Computed values

With r²SCAN, we obtain for Pa6PS5 in C2/m, monoclinic a V/N of 21 Å^3/atom.